First-principles data

crystal; theory; remark; hopping diffusion barrier in the easiest direction [eV]
a single Al adatom on Cu(111) under 3% of biaxial tension; RPBE; not checked against measurements; 0.036
single Au adatom on Ru(0001) with both in-plane lattice constants reduced by 3%; r²SCAN+rVV10; not checked against measurements; 0.098